DFT results

r2SCAN meta-GGA gives ordered Ba₀.₅Ca₀.₅Ga in No. 62 a cell volume per atom of 32.1 Å³ per atom.